Computed values

formula & space group & theory & remark & formation energy [eV atom⁻¹] \\
\hline
In3NPAs & Imm2 & WC & doubtful: it includes the strain energy of another functional's geometry & 0.01 \\